DFT results

Crystal	Case	Method	Remark	Result
In-Ga-Zn oxide (amorphous, 1:2:1 metal atomic ratio)	O atom (bonded to 2 Ga and 1 Zn; 3.39 Å from the defect) at an O vacancy (charge +2; the missing O was bonded to 2 Ga and 1 Zn; nearest metals Ga at 2.5 Å, Zn at 2.7 Å, Ga at 2.7 Å, Ga at 2.9 Å and Ga at 3.1 Å)	r²SCAN	such values missed their lab check; a learned potential made the glass	quadrupole coupling C_Q of ¹⁷O 5.58 MHz; field-gradient asymmetry η 0.53
a-GaZnO (Ga:Zn = 1:1)	O atom (bonded to 2 Ga and 1 Zn at 1.84 to 2.11 Å), defect-free, quenched sample 4	LAK on r²SCAN geometries	such values missed their lab check; a learned potential made the glass; the sign means little, as η is near 1	quadrupole coupling C_Q of ¹⁷O -3.99 MHz